Formula; Case; Functional; Slab deformation energy [eV]; E_def(adsorbate) [eV]; Interaction energy between the distorted adsorbate and distorted surface [eV]; E_c^nl contribution to E_ads [eV]; ΔZPE_ads [eV]; Highest harmonic wavenumber of the adsorbate [cm-1]
H-capped diamond(111) (one H on every first-layer C) with adsorbed BCl3; adsorbed without dissociation, 1.14/nm²; r2SCAN+rVV10; 0.00; 0.00; -0.33; -0.26; 0.01; 944